Simulation summary

crystal & space group & system & theory & remark & magnetic moment [μB/atom] \\
\hline
NpIrSn & P-62m & (10-10) surface, 6.3 Å film & PBEsol+SOC & - & 1.09 \\
rhombohedral MnNiSTe & R3m & nanosheet, 2 layers thick & DFT (LDA) & - & 0.83 \\
orthorhombic BaSr2FeO5 (010) surface & Immm & 5.8 Å thick & DFT-PBEsol & - & 0.44 \\
Heusler MnFe2Ge (110) surface & - & 4.0 Å thick & DFT (r2SCAN) & - & 2.25 \\
orthorhombic MnCr2WO8 (010) surface & Cmmm & 9.6 Å thick & DFT (r2SCAN) & not the ground state & 0.75 \\
BaLaFeO4 & I4mm & (100) surface, 9.4 Å film & DFT (r2SCAN) & - & 0.69 \\
tetragonal Mn5Fe2Ni3 & P4/mmm & - & DFT-PBEsol & - & 1.90 \\
cubic ScCo4Au & F-43m & - & DFT-PBEsol & - & 0.92 \\
TiCrAlC & P-6m2 & (11-20) surface, 7.3 Å film & DFT-PBEsol & - & 0.13 \\
hexagonal Co3Ni (10-10) surface & P6_3/mmc & 8.5 Å thick & HISS & doubtful: the cells may be in different spin or electronic states, so their differences needn't come from the stated change & 1.63 \\
Fe3Sn & - & (10-10)-oriented film, ~9 Å thick, outermost Sn replaced by Ga & DFT (r2SCAN) & - & 1.90 \\
monoclinic Fe2Co3Ni2 & C2/m & - & hybrid DFT (HSE06) & - & 1.93 \\